- substrate-free film with 6 layers of cations cut parallel to (100) from a theta-phase Al2O3 crystal (C2/m), indexed on a 11.8 × 2.9 × 5.6 Å cell, 2×1 cell, with 1 × (3 O replaced by 2 N) on each face per 33 Å² cell: r2SCAN+rVV10 (remark: not checked against measurements) mean bond length of N bound to 3 cations (at the surface) 1.83 Å, mean Bader charge of N bound to 3 cations (at the surface) -2.33 e, mean bond length of O bound to 3 cations (at the surface) 1.84 Å, mean Bader charge of O bound to 3 cations (at the surface) -1.68 e